Computed values

Q: What does PBEsol give for the (101) surface of Ti4Ru5Al (P4/mmm) (6.0 Å film)?
A: The γ<sub>surf</sub> is 3.1 J/m^2.

Q: What does r2SCAN give for SrIrRh<sub>2</sub>Ga<sub>4</sub>(10-10) surface (R-3m, No. 166) (6.1 Å film)?
A: The γ<sub>surf</sub> is 1.5 J/m^2.

Task: estimate the PBEsol result for Sr<sub>2</sub>PdIn<sub>2</sub>Sn<sub>4</sub>(101) surface (I4/mmm, No. 139) (11.4 Å film).
Answer: γ<sub>surf</sub> 0.6 J/m^2

Q: What does LDA give for YSc<sub>2</sub>S<sub>3</sub>(10-10) surface (P-3m1, No. 164) (12.9 Å film) (remark: doubtful: it includes the strain energy of another functional's geometry)?
A: The γ<sub>surf</sub> is 1.5 J/m^2.

Task: estimate the HISS+SOC result for MgCd<sub>2</sub>SSe<sub>2</sub>(11-20) surface (P3m1, No. 156) (7.8 Å film) (remark: doubtful: it includes the strain energy of another functional's geometry).
Answer: γ<sub>surf</sub> 0.5 J/m^2

Task: estimate the PET-OMat-S (machine-learned potential) result for Ti<sub>3</sub>CrN<sub>4</sub>(11-20) surface (R-3m, No. 166) (4.5 Å film).
Answer: γ<sub>surf</sub> 2.6 J/m^2

Q: What does r2SCAN give for Y<sub>4</sub>PdZn<sub>2</sub>Al(10-10) surface (R-3m, No. 166) (7.2 Å film)?
A: The γ<sub>surf</sub> is 1.3 J/m^2.

Q: What does HSE06 give for Sc<sub>3</sub>Pt<sub>2</sub>(10-10) surface (P-3m1, No. 164) (15.7 Å film) (remark: doubtful: it includes the strain energy of another functional's geometry)?
A: The γ<sub>surf</sub> is 1.8 J/m^2.

Task: estimate the HSE06 result for RuPd<sub>2</sub>NiGe<sub>2</sub>(100) surface (P4<sub>2</sub>/nmc, No. 137) (3.7 Å film) (remark: doubtful: it includes the strain energy of another functional's geometry).
Answer: γ<sub>surf</sub> 1.5 J/m^2

Q: What does HSE12 give for RbCaCO<sub>3</sub>F(11-20) surface (P-6m2, No. 187) (10.2 Å film) (remark: doubtful: it includes the strain energy of another functional's geometry)?
A: The γ<sub>surf</sub> is 0.4 J/m^2.

Q: What does vdW-DF-C09 give for the (101) surface of LaTaO4 (I41/a) (9.7 Å film) (remark: doubtful: it includes the strain energy of another functional's geometry)?
A: The γ<sub>surf</sub> is 1.3 J/m^2.

Task: estimate the HSE06 result for ordered W<sub>0.5</sub>Mo<sub>0.5</sub>(010) surface (Amm2, No. 38) (6.7 Å film) (remark: doubtful: it includes the strain energy of another functional's geometry).
Answer: γ<sub>surf</sub> 3.6 J/m^2

Q: What does vdW-DF2 give for Nb<sub>2</sub>Ru(11-20) surface (P-3m1, No. 164) (4.5 Å film) (remark: doubtful: it includes the strain energy of another functional's geometry)?
A: The γ<sub>surf</sub> is 1.9 J/m^2.

Task: estimate the r2SCAN result for PdNiZnIn(110) surface (F-43m, No. 216) (10.9 Å film).
Answer: γ<sub>surf</sub> 1.1 J/m^2

Q: What does r2SCAN give for LaAu<sub>3</sub>Ge(010) surface (Cm, No. 8) (13.0 Å film) (remark: doubtful: it includes the strain energy of another functional's geometry)?
A: The γ<sub>surf</sub> is 1.0 J/m^2.

Q: What does r2SCAN give for BaSr<sub>2</sub>Pd<sub>2</sub>(100) surface (Cmc2<sub>1</sub>, No. 36) (4.5 Å film)?
A: The γ<sub>surf</sub> is 0.5 J/m^2.

Task: estimate the PBEsol result for CrCdO<sub>6</sub>I(11-20) surface (P312, No. 149) (10.2 Å film) (remark: not the ground state).
Answer: γ<sub>surf</sub> 0.3 J/m^2

Task: estimate the r²SCAN+SOC result for Au<sub>2</sub>Sn<sub>3</sub>(10-11) surface (R-3c, No. 167) (11.7 Å film) (remark: doubtful: it includes the strain energy of another functional's geometry).
Answer: γ<sub>surf</sub> 0.5 J/m^2

Q: What does r²SCAN+SOC give for IrRhZnGa(110) surface (F-43m, No. 216) (6.3 Å film)?
A: The γ<sub>surf</sub> is 1.9 J/m^2.

Q: What does optPBE-vdW give for Ca<sub>3</sub>Cu<sub>2</sub>O<sub>5</sub>(010) surface (Immm, No. 71) (7.6 Å film) (remark: doubtful: it includes the strain energy of another functional's geometry)?
A: The γ<sub>surf</sub> is 1.2 J/m^2.

Task: estimate the MACE-MPA-0 (machine-learned potential) result for Y<sub>3</sub>Pt<sub>2</sub>AgIn<sub>3</sub>(10-10) surface (P-62m, No. 189) (6.7 Å film).
Answer: γ<sub>surf</sub> 1.2 J/m^2

Task: estimate the HSE06 result for Ga<sub>6</sub>Sn(101) surface (P4/nbm, No. 125) (7.1 Å film) (remark: doubtful: it includes the strain energy of another functional's geometry).
Answer: γ<sub>surf</sub> 0.5 J/m^2

Task: estimate the N12 result for Y<sub>4</sub>CuIn(001) surface (P2<sub>1</sub>/m, No. 11) (8.4 Å film) (remark: doubtful: it includes the strain energy of another functional's geometry).
Answer: γ<sub>surf</sub> 1.3 J/m^2

Q: What does HSE06 give for La<sub>6</sub>AlTe<sub>2</sub>(10-10) surface (P-62m, No. 189) (14.9 Å film) (remark: doubtful: it includes the strain energy of another functional's geometry)?
A: The γ<sub>surf</sub> is 0.6 J/m^2.

Task: estimate the r2SCAN result for Pd<sub>8</sub>CuIn<sub>2</sub>(100) surface (C2/m, No. 12) (20.0 Å film).
Answer: γ<sub>surf</sub> 1.4 J/m^2

Task: estimate the PBEsol result for the (10-10) surface of Ca4Zn3Sn (R-3m) (4.5 Å film).
Answer: γ<sub>surf</sub> 0.8 J/m^2

Task: estimate the r2SCAN result for KZrF<sub>5</sub>(100) surface (Immm, No. 71) (10.4 Å film).
Answer: γ<sub>surf</sub> 0.3 J/m^2

Q: What does r2SCAN give for orthorhombic CaNbO<sub>3</sub>(001) surface (8.2 Å film)?
A: The γ<sub>surf</sub> is 1.4 J/m^2.

Q: What does PBEsol give for ZrCd(001) surface (P4/nmm, No. 129) (8.9 Å film)?
A: The γ<sub>surf</sub> is 2.3 J/m^2.

Task: estimate the rigid-ion Morse (force field) result for LiGdO<sub>2</sub>(100) surface (Pnma, No. 62) (11.3 Å film).
Answer: γ<sub>surf</sub> 1.4 J/m^2

Task: estimate the r2SCAN result for ordered Ag<sub>2</sub>Te<sub>0.5</sub>Se<sub>2.5</sub>(110) surface (I4/m, No. 87) (18.5 Å film).
Answer: γ<sub>surf</sub> 0.4 J/m^2

Task: estimate the MACE-MPA-0 (machine-learned potential) result for the (110) surface of Sc4PtIn3 (P4/mmm) (11.4 Å film).
Answer: γ<sub>surf</sub> 1.0 J/m^2